Computed values

According to DFT (PBEsol), a (110) film of CoNiAl2 (about 8 Å thick, with Si for the outermost Al) has an electron spin polarization in an energy window around EF of -16.50 %. At the PBEsol+D3 level, boron at the silicon position (BSi) (site 1 of 2) in GeSi₃O₈ (P4̄) (substitution level 1/6) shows a net spin magnetic moment per cell of 1 Bohr magnetons and a max. atomic spin moment ms of 0.270 Bohr magnetons. At the DFT (PBE) level, the gamma-PbCsI₃ (010) surface (4.9 Å slab) shows a calculated band gap Eg of 3.06 eV. At the r2SCAN meta-GGA level, beta-Nb2N (P-31m) shows an electronic DOS in a window of about ±0.4 eV centered on the Fermi energy of 0.396 states/eV per atom. According to PBE0, a neutral sulfur vacancy (VS) in CoSbS (P2₁3) (periodic cell with 24 atoms) has a calculated largest spacing between adjacent energy levels near the Fermi level of 1.537 eV and a calculated E_gap (HOMO-LUMO) of 1.537 eV. Experiment gives undoped CoSbS (pararammelsbergite type, Pbca) a band gap of 0.5 eV (thermal gap, from data above 600 K, resistivity vs temperature). At the DFT (PBE) level, the NiLaC₂ (010) surface (Amm2) (9.1 Å slab) shows an average nearest-neighbor distance of 1.834 Å, a vertical distance between the film's topmost and bottommost nuclei of 7.894 Å and a minimum distance between any two atoms of 1.331 Å. At the HSEsol level, a slab model of the (101) surface of BiSc₂O₄Br (thickness ≈ 7 Å, indices referred to the ordered cell) shows an IP of 6.09 eV. According to DFT (PBE), nitrogen at the carbon position (NC) (next to 6 Ti) in Al₂NbTi₃C₂ (P3m1) (substitution level 1/8) has an energy of substitution of -1.97 eV. At the DFT (PBEsol) level, a slab model of the (111) surface of Ni (slab thickness of about 12 Å) shows a calculated band gap Eg of 0.00 eV. At the r2SCAN+D3(BJ) level, a neutral lithium interstitial defect (Liᵢ) in wurtzite GaAs (P6₃mc) (periodic cell with 36 atoms) shows a calculated largest spacing between adjacent energy levels near the Fermi level of 1.155 eV and a calculated E_gap (HOMO-LUMO) of 0.000 eV. Experimentally, undoped GaAs (cubic, F-43m) has a band gap of 1.42 eV (direct). According to DFT (PBE), A7 Sb (at a (0001) biaxial strain of -1%) (remark: doubtful) has an electronic DOS in a window of about ±0.4 eV centered on the Fermi energy of 0.204 states/eV per atom. According to GFN1-xTB (tight binding), antimony at the sulfur position (SbS) (site 1 of 4) in Mo₃TaS₈ (Imm2) (doped with 6.25% antimony) (remark: doubtful: this method may have relaxed the cell to another structure than the given one) has an electronic DOS in a window of about ±0.4 eV centered on the Fermi energy of 0.403 states/eV per atom.